DFT results

Crystal & Symmetry & Theory & Result \\
\hline
C$_3$H$_{10}$NBr & P2$_1$/m & r²SCAN+rVV10 & electron density-of-states effective mass 2.3 m_0; conduction-band effective DOS at 300 K 8.8e+19 cm⁻³; gap to the next-higher conduction band 0.31 eV; effective mass of a hole (m*$_h$) 7.1 m_0; hole density-of-states effective mass 10 m_0; effective valence band density of states (300 K) 8.5e+20 cm⁻³ \\
Ti$_2$Ta$_4$W$_3$ & P$\bar{3}$m1 & DFT-r2SCAN & number of electrons in occupied 3d states per Ti atom 2.9; centre of gravity of the occupied Ti 3d states with respect to the Fermi energy -1.40 eV; number of electrons in occupied 5d states per Ta atom 4.1; centre of gravity of the occupied Ta 5d states with respect to the Fermi energy -1.92 eV; number of electrons in occupied 5d states per W atom 5.0; centre of gravity of the occupied W 5d states with respect to the Fermi energy -2.07 eV \\
AcVO$_3$ & Imma & r²SCAN+U & V-projected spin moment magnitude from a calculation with spin-orbit coupling 1.50 Bohr magnetons \\
CsBa$_2$MoF$_8$ & P2/m & r²SCAN+U shifted to the HSE06 gap & threshold energy for direct absorption of 1 per micrometer 6.70 eV; computed absorption threshold measured from the band-gap energy 2.15 eV; threshold energy for direct absorption of 10 per micrometer 7.91 eV; absorption coefficient at 589 nm from direct transitions 0.00 per μm; maximum theoretical PV efficiency for a 0.5-micrometer-thick absorber (direct absorption only) 0.0 % \\
LiBaCrF$_6$ & P2$_1$/c & r²SCAN+U & b-axis electron effective mass 24 m_0; electron effective mass at 2° from c* 25 m_0 \\
BaFe2(PO4)2 & P1 & r²SCAN+U shifted to the HSE06 gap & refractive index n for 589 nm light polarised almost normal to the a–b plane 1.78; index of refraction at 589 nm for light polarized almost perpendicular to the ac-plane 1.80; principal refractive index at 589 nm (3° from a) 1.83 \\
Mg$_4$Au$_3$As & R$\bar{3}$m & DFT-r2SCAN & imaginary part of the interband dielectric function at 0.5 eV 83; imaginary part of the interband dielectric function at 0.75 eV 65; imaginary part of the interband dielectric function at 1 eV 56; imaginary part of the interband dielectric function at 1.25 eV 44; imaginary part of the interband dielectric function at 1.5 eV 27; imaginary part of the interband dielectric function at 2 eV 13 \\
Rb$_2$Tl$_2$Se$_3$ & C2/m & r²SCAN+rVV10 & mean Rb Bader volume 29.5 Å³; mean Tl Bader volume 31.6 Å³; mean Se Bader volume 41.2 Å³ \\